Computed values

When a sheet of SnGeBi4Te8 (+2% uniaxial strain along a shortest lattice vector, other dimensions held) is calculated with PBEsol, the strain energy E_s is 2.155 meV atom⁻¹ and the uniaxial stress as force per unit width (positive for tension) is 1.555 N/m.
We ran PBEsol on wurtzite BeSe in P63mc (-3% biaxial strain in the (0001) plane) and found that its strain energy E_s is 19.81 meV atom⁻¹ and its direction-averaged in-plane stress σ_ip (positive for tension) is -6.490 GPa.
We ran PET-OMAD-S (machine-learned potential) on SnSiO4 in Pc (+4.5% biaxial strain in the (001) plane) and found that its strain energy E_s is 6.367 meV atom⁻¹ and its direction-averaged in-plane stress σ_ip (positive for tension) is 1.371 GPa.
We ran PET-MAD-S 1.6 (machine-learned potential) on PdAu in R-3m (+2.4% biaxial strain in the (0001) plane, other dimensions held) and found that its strain energy E_s is 16.44 meV atom⁻¹ and its direction-averaged in-plane stress σ_ip (positive for tension) is 6.339 GPa.
We ran PBEsol on Ti2Nb2CN3 in #47 (+1% biaxial strain in the (100) plane) and found that its strain energy E_s is 3.509 meV atom⁻¹ and its direction-averaged in-plane stress σ_ip (positive for tension) is 6.139 GPa.
We ran SevenNet-0+D3(BJ) (machine-learned potential) on BiSbTe3 in R3m (-1.5% uniaxial strain along [11-20]) and found that its strain energy E_s is 0.686 meV atom⁻¹ and its uniaxial stress σ (positive in tension) is -0.455 GPa.
We ran SevenNet-0 (machine-learned potential) on SnSi4Ge5 in #8 (-2% uniaxial strain along [001]) and found that its strain energy E_s is 2.140 meV atom⁻¹ and its uniaxial stress σ (positive in tension) is -1.481 GPa.
We ran PET-MAD-S 1.6 (machine-learned potential) on CoAl in #198 (+4.5% biaxial strain in the (111) plane) and found that its strain energy E_s is 44.21 meV atom⁻¹ and its direction-averaged in-plane stress σ_ip (positive for tension) is 12.48 GPa.
When Ge5SiN8 in #6 (+2% biaxial strain in the (100) plane, other dimensions held) is calculated with PBEsol, the strain energy E_s is 13.41 meV atom⁻¹ and the direction-averaged in-plane stress σ_ip (positive for tension) is 8.550 GPa.
We ran MACE-MPA-0 (machine-learned potential) on HfWC2 in #166 (-2% uniaxial strain along [1-100]) and found that its strain energy E_s is 6.009 meV atom⁻¹ and its uniaxial stress σ (positive in tension) is -8.593 GPa.
When TaO2F in #131 (+3% biaxial strain in the (001) plane) is calculated with PBE, the strain energy E_s is 35.81 meV atom⁻¹ and the direction-averaged in-plane stress σ_ip (positive for tension) is 11.89 GPa.
We ran SevenNet-0 (machine-learned potential) on Bi2GaInS6 in #187 (+3% uniaxial strain along [0001], other dimensions held) and found that its strain energy E_s is 5.230 meV atom⁻¹ and its uniaxial stress σ (positive in tension) is 2.113 GPa.
When a sheet of AlGa5Se6 (+0.75% biaxial strain in its plane) is calculated with PBE, the strain energy E_s is 0.633 meV atom⁻¹ and the average in-plane stress σ_2D (+ tensile, − compressive) is 0.617 N/m.
We ran MACE-MPA-0 (machine-learned potential) on CaCdAsI in #25 (+2% uniaxial strain along [001]) and found that its strain energy E_s is 0.781 meV atom⁻¹ and its uniaxial stress σ (positive in tension) is 0.351 GPa.
We ran PET-MAD-S 1.6 (machine-learned potential) on Si4GeSn3 in #8 (-1% uniaxial strain along [100]) and found that its strain energy E_s is 0.698 meV atom⁻¹ and its uniaxial stress σ (positive in tension) is -0.904 GPa.
When In3GaSe2S2 in #156 (-1.5% biaxial strain in the (0001) plane) is calculated with PBE+D3(BJ), the strain energy E_s is 3.622 meV atom⁻¹ and the direction-averaged in-plane stress σ_ip (positive for tension) is -1.437 GPa.
When CdZn4Se5 in #119 (-3% uniaxial strain along [001], other dimensions held) is calculated with Stillinger-Weber (force field), the strain energy E_s is 6.143 meV atom⁻¹ and the uniaxial stress σ (positive in tension) is -2.824 GPa.
We ran rigid-ion Morse (force field) on Ba3SnTi2O9 in #123 (+1% biaxial strain in the (100) plane) and found that its strain energy E_s is 1.980 meV atom⁻¹ and its direction-averaged in-plane stress σ_ip (positive for tension) is 2.356 GPa.
When Ti3V2N5 in #166 (+3% uniaxial strain along [0001]) is calculated with PET-OMAD-S (machine-learned potential), the strain energy E_s is 7.082 meV atom⁻¹ and the uniaxial stress σ (positive in tension) is 8.456 GPa.
When In4SbAs3 in #156 (-1.6% biaxial strain in the (0001) plane) is calculated with PBE, the strain energy E_s is 4.971 meV atom⁻¹ and the direction-averaged in-plane stress σ_ip (positive for tension) is -1.625 GPa.
We ran MACE-MPA-0 (machine-learned potential) on InSnO3Br in #47 (+2.4% biaxial strain in the (001) plane) and found that its strain energy E_s is 13.20 meV atom⁻¹ and its direction-averaged in-plane stress σ_ip (positive for tension) is 4.986 GPa.
We ran PBEsol on Ge4ScBi3Te10 in #6 (+0.75% biaxial strain in the (001) plane) (remark: doubtful) and found that its strain energy E_s is 1.014 meV atom⁻¹.
We ran PBE+D4 on Na3As-type Rb3As (+2% biaxial strain in the (0001) plane, other dimensions held) and found that its strain energy E_s is 3.180 meV atom⁻¹ and its direction-averaged in-plane stress σ_ip (positive for tension) is 0.502 GPa.
When PbSnSeTe in #123 (-3% biaxial strain in the (001) plane, other dimensions held) is calculated with PBEsol, the strain energy E_s is 27.24 meV atom⁻¹ and the direction-averaged in-plane stress σ_ip (positive for tension) is -5.139 GPa.